Calculated properties

Within r²SCAN, ordered LiSn₀.₅Si₀.₅S₂(211) surface in I4̄2m is found to have a surface energy of 0.37 J/m².
ZnAlAsS(011̄8) surface in R3m was studied in r²SCAN, where its surface energy equals 0.71 J/m².
inverse perovskite Ti₃InN(111) surface was studied in r²SCAN+rVV10, where its surface energy equals 2.12 J/m².
FeGe(311) surface in C2/m was studied in r²SCAN, where its surface energy equals 1.26 J/m².
TlAlSe₂(110) surface in I4/mcm was studied in r²SCAN (remark: may be polar), where its surface energy equals 0.61 J/m².
La₁₆IrSi₁₁(001) surface in P4̄ was studied in r²SCAN (remark: perhaps lowered by a distortion), where its surface energy equals 0.98 J/m².
Within r²SCAN+rVV10, HgCd₂Te₃(101) surface in Cc is found to have a surface energy of 0.33 J/m².
Within r²SCAN+rVV10, HfBe₂(0001) surface in P6/mmm is found to have a surface energy of 2.69 J/m².